[DFT (r2SCAN)] Ga4Ni4Y3 (space group I-43m, cubic): 400–700 nm absorption cross section per volume of a sphere in water in the small-particle limit = 16 μm²/μm³, 700–1350 nm absorption cross section per volume of a sphere in water in the small-particle limit = 5.2 μm²/μm³
[DFT (r2SCAN)] La2Ni4Sb3Zn (space group P-4m2, tetragonal): CIELAB lightness L* = 73, CIELAB a* = -4, b* value = 6, chroma in the CIE L*a*b* colour space = 8
[DFT (r2SCAN)] Ag4Si2Sr3 (space group C2/m, monoclinic): cell volume per atom = 25.8 Å^3/atom
[DFT (r2SCAN)] Au9Zr (space group C2/m, monoclinic): 400–700 nm absorption cross section per volume of a sphere in water in the small-particle limit = 16 μm²/μm³, 700–1350 nm absorption cross section per volume of a sphere in water in the small-particle limit = 4.2 μm²/μm³
[DFT (r2SCAN)] AgCa2Sr3 (space group P-1, triclinic): cell volume per atom = 43.4 Å^3/atom
[DFT (r2SCAN)] Co4Ni4Ir (space group C2/m): local magnetic moment on Ir = 0.76 μB
[r²SCAN+U] MnO6PuRa2 (space group Fmmm, orthorhombic): electron effective mass for density of states calculations = 23 m_e, effective density of states in the conduction band at 300 K = 2.8e+21 per cm³, energy separation to the next conduction band of the same spin = 0.14 eV, m_h = 2.4 m_e, DOS effective mass m*_DOS (holes) = 3.6 m_e, effective DOS N_v (T = 300 K) = 1.7e+20 per cm³
[hybrid DFT (HSE06)] NaAgInBr6 (space group P312): maximum magnitude of the atomic-sphere moment μ(Ag) = 0.27 μB, maximum magnitude of the atomic-sphere moment μ(Br) = 0.10 μB